Calculated properties

With DD-RSH-CAM, we obtain for K on Zn's site in MgZn7Se8 (space group F-43m) (an ordered alloy, on the 4b site with 4 Se neighbours at a mean 2.47 Å) (remark: a lower state may be missing; this method missed its lab check on levels) a FWHM at 300 K of the luminescence from electron capture by a centre of charge 0 of 0.28 eV.
With HSE06, we obtain for niobium substituting for aluminum in monoclinic Al₇BN₈ (space group Cm) (chemically ordered alloy, 4b site, 4 N neighbors, mean bond length 1.90 Å) an emission FWHM at 300 K for hole capture in charge state +1 of 0.74 eV.